Computed values

Lu2HfO5 (Cmcm) | PBE0 | computed minimum vertical gap between the valence and conduction bands 6.58 eV | D_calc 8.47 g/cm3 | formation energy with respect to competing phases 22 meV atom⁻¹
tetragonal tin monophosphide (110) | r2SCAN | work function 4.29 eV
tetragonal Be2Si9S20 (110) (P-42m) | r2SCAN | ionization potential 6.40 eV
tetragonal Mg3Ta3Pd4 (P4/mmm), spin-orbit: if heavy | the Boltzmann equation for a metal (on r2SCAN's electron-phonon coupling, with PBEsol's spin-orbit correction) | phonon-limited electrical resistivity at 300 K (r2SCAN, including any spin-orbit correction) 20.79 micro-ohm cm | r2SCAN electron-phonon resistivity at 300 K in the lowest-resistivity direction, including any SOC correction 16.45 micro-ohm cm | ratio of worst-direction to best-direction resistivity in r2SCAN, after any SOC correction 2.68 | conduction-electron mean free path at 300 K calculated with r2SCAN plus any correction for spin-orbit interaction 8.0 nm | r2SCAN Drude scattering time τ of electrons at 300 K, including any SOC correction 11.8 fs | ρ(300 K) for 8 nm × 8 nm wire (r2SCAN, SOC-corrected where applicable) 27.3 micro-ohm cm
Ag2NOF7 (P1) | r2SCAN+rVV10 | average volume per atom 14.5 Å³/atom
tetragonal CaGeN2 (P41212) | r2SCAN (remark: without LO-TO splitting) | top zone-centre optical mode 804 cm⁻¹
monoclinic Ca3Mg2Al4Si4As2 (C2/m) | r2SCAN | D_calc 2.72 g/cm3 | formation energy with respect to competing phases 49 meV atom⁻¹ | cohesive energy E_c 3.80 eV per atom
tetragonal TlIn2S4 (I-4) | r2SCAN | RMS Fermi velocity v_F,rms 2.75 10⁵ m/s | a-axis plasma energy ħω_p 2.21 eV | unscreened plasma frequency along b 2.21 eV | c-axis plasma frequency 0.86 eV
rhombohedral Tl2Pb2Te3 (R-3m) | optB86b-vdW | ΔE_f -0.33 eV per atom
rhombohedral V2TcC (R-3m) | r2SCAN | magnetic moment 0.00 μ_B/atom
triclinic NbVO2Cl4 (P1) | r2SCAN | shear modulus μ 14 GPa | Young's modulus of elasticity 32 GPa
rhombohedral Sr4HgCdSn2 (R-3m) | r2SCAN | bulk modulus 32 GPa
monoclinic HfTi3N5 (C2/m) | r2SCAN | D_calc 7.11 g/cm3 | formation energy with respect to competing phases 7 meV atom⁻¹ | cohesive energy E_c 6.74 eV per atom | total DOS at the Fermi energy 0.23 per eV per atom
monoclinic Pd3SnO8 (Pm) | r2SCAN | shear modulus μ 76 GPa | Young's modulus of elasticity 196 GPa
rhombohedral Sc2B2O (01-15) (R-3m) | r2SCAN | work function 3.00 eV
orthorhombic KFeSiO4 (Pna21) | r2SCAN+U+rVV10 | magnetic moment 0.00 μ_B/atom